Formula, Symmetry, System, Theory, Remark, Magnetic moment per atom [μ_B/atom]
Al2 O7 V2, C2/c, "(001)-oriented surface, 9.7 Å film", GGA-PBEsol, -, 0.18
Gd1 Ge1 Sc1, I4/mmm, "(100)-oriented surface, 6.3 Å film", GGA-PBEsol, -, 2.64
Co5 Ni2, C2/m, "(001)-oriented surface, 5.4 Å film", AM05, -, 1.48
Cr1 Cu1 O3 S1 Sr2, P4/nmm, "(100)-oriented surface, 7.7 Å film", r2SCAN+rVV10, -, 0.38
Co1 Ge1 Mn1, Pnma, "(001)-oriented surface, 10.5 Å film", GGA-PBEsol, -, 1.25
Nb2Co3Zn2, R-3m, "(10-11) surface, 10.7 Å film", SOGGA, -, 0.03
Cl6 Hg1 Ir1, C2, "sheet, 1 layer", r2SCAN+D3(BJ), -, 0.12
D019 WCo3, P6_3/mmc, -, GGA-PBEsol, -, 0.19
VOBr2, Immm, "sheet, 3 layers", rVV10, -, 0.25
Fe2Co4CGe2, I4/mmm, "(101) surface, 8.3 Å film", r²SCAN, -, 0.93
Fe4 Ge2 Lu1, P4_2/mnm, "(100)-oriented surface, 10.5 Å film", r²SCAN, -, 1.19
Ta2MoCrN4, P-6m2, "(11-20) surface, 5.7 Å film", GGA-PBEsol, doubtful, 0.01